DFT results

## wurtzite gallium nitride, Co replacing Ga, charge -1, spin 3/2, about C3v symmetry, nucleus: Co with 4 N at 2.02 to 2.03 Å, part of the defect and with the most spin
hybrid DFT (HSE06) results
remark: not checked against measurements
⁵⁹Co nuclear quadrupole coupling constant: -3.12 MHz
nuclear quadrupole coupling asymmetry η: 0.00

## monoclinic HfO2 in P21/c, interstitial Co, charge 0, spin 1/2, about C1 symmetry, nucleus: Co with 4 O at 1.92 to 2.16 Å and 5 Hf at 2.60 to 2.75 Å, part of the defect and with the most spin
PBEsol on HSE06 geometries results
remark: not checked against measurements
⁵⁹Co nuclear quadrupole coupling constant: 125 MHz